SrSn3Ti4O12 (Amm2, no. 38); MVS (remark: doubtful); hole mass (harmonic mean over directions): 0.838 m_e
Ba2SbTaO6 (C2/m, no. 12); PBEsol (remark: doubtful); hole mass (harmonic mean over directions): 0.340 m_e